Crystal & Symmetry & System & Method & Remark & Result \\
\hline
Cr$_4$AlB$_6$ MAB phase & - & - & HISS & - & density of states within about 0.4 eV of the Fermi level 0.201 states/eV per atom \\
Ta$_6$NbN$_7$ & Amm2, No. 38 & - & vdW-DF3-opt2 & - & density of states within about 0.4 eV of the Fermi level 0.073 states/eV per atom \\
TiAu$_4$ & C2/m, No. 12 & Cd$_\text{Au}$ center, substitution level 1/24 & PBEsol & doubtful: the average over energy may be far from the value at the Fermi level itself, and can even change the other way & density of states within about 0.4 eV of the Fermi level 0.768 states/eV per atom \\
Fe$_2$Co$_3$Ni$_2$ & R3m, No. 160 & Rh$_\text{Co}$ center (next to 9 Co and 3 Fe), 16.7% Rh substitution & PBEsol & - & density of states within about 0.4 eV of the Fermi level 1.258 states/eV per atom; spin polarisation near the Fermi level -35.48 %; net spin moment of the cell 20.04 μB; largest spin moment on one atom 2.538 μB \\
Ni$_5$Ge$_3$ & P6$_3$/mcm, No. 193 & V$_\text{Ni}^{×}$ center (8-fold site), periodic cell with 32 atoms & MS-B86bl & - & density of states within about 0.4 eV of the Fermi level 0.410 states/eV per atom \\
TiMo3S2Se6 & Cm & N substituting for S (next to 3 Mo), 1 in 4 & HSE06+D3(BJ) & - & density of states within about 0.4 eV of the Fermi level 0.180 states/eV per atom \\
HfNb$_{11}$ & Cmmm, No. 65 & - & PBEsol & - & density of states within about 0.4 eV of the Fermi level 1.408 states/eV per atom \\
ordered SrAl$_{0.5}$In$_{0.5}$ & Cm, No. 8 & - & v2-sregTM & - & density of states within about 0.4 eV of the Fermi level 0.697 states/eV per atom \\